DFT results

According to PET-MAD-S 1.6 (machine-learned potential), Na4LiBr5 in I4/mmm has an elastic constant C44 of 12.08 GPa.
At the MACE-MPA-0+D3(BJ) (machine-learned potential) level, Ba₂YBiO₆ in #123 shows an elastic constant C44 of 52.97 GPa, a Hill-averaged Poisson ratio of 0.256, a vL (polycrystal) of 5.404 km s⁻¹, a vt (polycrystal) of 3.095 km s⁻¹ and a Debye temperature ΘD from the average sound velocity of 404.2 K.
According to PET-OMat-S (machine-learned potential), ordered GeSe₀.₅Te₀.₅ in #123 (at 1.5 GPa) has an elastic constant C44 of 16.17 GPa, a Hill-averaged Poisson ratio of 0.257, a vL (polycrystal) of 4.022 km s⁻¹, a vt (polycrystal) of 2.299 km s⁻¹ and a Debye temperature ΘD from the average sound velocity of 262.4 K.
According to MACE-MPA-0 (machine-learned potential), In₇P₅As₂ in #160 has an elastic constant C44 of 22.44 GPa.
According to MACE-MPA-0 (machine-learned potential), SnSi₄C₃Ge₂ in #156 has an elastic constant C44 of 1.01 GPa and a Hill-averaged Poisson ratio of 0.402.
At the PBE+D3(BJ) level, InSe in #194 (started as wurtzite) shows an elastic constant C44 of 17.37 GPa and a relative energy vs. the P63/mmc polymorph of 161.7 meV per atom.
At the rigid-ion Morse (force field) level, Ca₃ZrTi₂O₉ in #123 shows an elastic constant C44 of 90.61 GPa.
At the EAM (force field) level, Ti₂AlCu in #123 shows an elastic constant C44 of 50.69 GPa, a Hill-averaged Poisson ratio of 0.355, a vL (polycrystal) of 5.067 km s⁻¹, a vt (polycrystal) of 2.399 km s⁻¹ and a Debye temperature ΘD from the average sound velocity of 318.8 K.
According to PET-OMat-S (machine-learned potential), InBNP in #156 has an elastic constant C44 of 42.40 GPa.
According to PET-OMat-S (machine-learned potential), Ba₂CuWSe₆ in #87 has an elastic constant C44 of 4.62 GPa, a Hill-averaged Poisson ratio of 0.379, a vL (polycrystal) of 3.137 km s⁻¹, a vt (polycrystal) of 1.383 km s⁻¹ and a Debye temperature ΘD from the average sound velocity of 155.7 K.
According to PET-OMat-S (machine-learned potential), MnFe₄Pt₂Ni₃ in #99 has an elastic constant C44 of 116.0 GPa, a Hill-averaged Poisson ratio of 0.293, a vL (polycrystal) of 5.142 km s⁻¹, a vt (polycrystal) of 2.783 km s⁻¹ and a Debye temperature ΘD from the average sound velocity of 399.8 K.
According to PET-OMat-S (machine-learned potential), LaPdCu₄ in #160 has an elastic constant C44 of 34.88 GPa.
At the PET-OMat-S (machine-learned potential) level, ordered BeZnS₁.₇₅Se₀.₂₅ in #156 shows an elastic constant C44 of 34.04 GPa.
According to r2SCAN meta-GGA, PdS in #131 has an elastic constant C44 of 12.95 GPa, a Hill-averaged Poisson ratio of 0.408, a vL (polycrystal) of 4.754 km s⁻¹, a vt (polycrystal) of 1.878 km s⁻¹ and a Debye temperature ΘD from the average sound velocity of 237.9 K.
According to PET-MAD-S 1.6 (machine-learned potential), YIn₂N₃ in #164 has an elastic constant C44 of 81.99 GPa, a Hill-averaged Poisson ratio of 0.259, a vL (polycrystal) of 6.245 km s⁻¹, a vt (polycrystal) of 3.562 km s⁻¹ and a Debye temperature ΘD from the average sound velocity of 499.1 K.
At the DFT (PBEsol) level, TiN in #225 (on the lattice of VN) shows an elastic constant C44 of 188.0 GPa, a Hill-averaged Poisson ratio of 0.258, a vL (polycrystal) of 11.39 km s⁻¹, a vt (polycrystal) of 6.503 km s⁻¹ and a Debye temperature ΘD from the average sound velocity of 1054 K. Measurements on unstrained TiN (B1, Fm-3m) find a Debye temperature of 636 K (calorimetric, computed per mole of metal atoms, not per mole of all atoms, low-temperature specific heat). Measurements on unstrained TiN (Fm-3m) find a Poisson's ratio of 0.25, a longitudinal speed of sound of 9.4 km/s (Brillouin scattering) and a transverse speed of sound of 5.72 km/s (Brillouin scattering). Measurements on unstrained TiN (cubic, Fm-3m) find a C44 of 163 GPa.
At the PET-OMat-S (machine-learned potential) level, VMoAs2 in P3m1 shows an elastic constant C44 of 153.4 GPa, a Hill-averaged Poisson ratio of 0.242, a vL (polycrystal) of 6.013 km s⁻¹, a vt (polycrystal) of 3.509 km s⁻¹ and a Debye temperature ΘD from the average sound velocity of 461.5 K.
According to MACE-MPA-0 (machine-learned potential), RbPt₂S₃ in #166 has an elastic constant C44 of 5.69 GPa, a Hill-averaged Poisson ratio of 0.312, a vL (polycrystal) of 2.745 km s⁻¹, a vt (polycrystal) of 1.435 km s⁻¹ and a Debye temperature ΘD from the average sound velocity of 162.8 K.
According to PET-OMat-S (machine-learned potential), TlAg2PS4 in I-42m has an elastic constant C44 of 7.91 GPa, a Hill-averaged Poisson ratio of 0.387, a vL (polycrystal) of 3.092 km s⁻¹, a vt (polycrystal) of 1.330 km s⁻¹ and a Debye temperature ΘD from the average sound velocity of 156.2 K.
According to PET-OMat-S (machine-learned potential), K2IBr in P4/mmm has an elastic constant C44 of 4.33 GPa, a Hill-averaged Poisson ratio of 0.268, a vL (polycrystal) of 2.679 km s⁻¹, a vt (polycrystal) of 1.509 km s⁻¹ and a Debye temperature ΘD from the average sound velocity of 143.3 K.
According to PET-MAD-S 1.6 (machine-learned potential), CaMgNF in #119 has an elastic constant C44 of 50.12 GPa, a Hill-averaged Poisson ratio of 0.243, a vL (polycrystal) of 7.291 km s⁻¹, a vt (polycrystal) of 4.250 km s⁻¹ and a Debye temperature ΘD from the average sound velocity of 591.6 K.
According to MACE-MPA-0 (machine-learned potential), ordered CdS₀.₂₅Se₀.₂₅Te₀.₅ in #156 has an elastic constant C44 of 10.66 GPa, a Hill-averaged Poisson ratio of 0.348, a vL (polycrystal) of 3.219 km s⁻¹, a vt (polycrystal) of 1.555 km s⁻¹ and a Debye temperature ΘD from the average sound velocity of 163.1 K.
According to MACE-MPA-0+D3(BJ) (machine-learned potential), Ba₂SrTi₃O₉ in #156 has an elastic constant C44 of 49.40 GPa, a Hill-averaged Poisson ratio of 0.275, a vL (polycrystal) of 6.192 km s⁻¹, a vt (polycrystal) of 3.452 km s⁻¹ and a Debye temperature ΘD from the average sound velocity of 489.8 K.
At the PET-MAD-S 1.6+D3(BJ) (machine-learned potential) level, LiGaSTe in #160 shows an elastic constant C44 of 10.49 GPa.